First-principles data

Crystal  Symmetry  System  Method  Lowest optical phonon at the zone centre (negative if imaginary) [cm⁻¹]
Ba2SrNb3O9  #164  -  SevenNet-l3i5 (machine-learned potential)  67.30
SrTiO3  #99  +1.6% biaxial strain in the (001) plane, other dimensions held  GGA-PBEsol  -156.1
ordered Sc0.5In0.5N  #187  -  PET-OMat-S (machine-learned potential)  134.2
Zn3SSe2  #119  -  optB88-vdW  50.54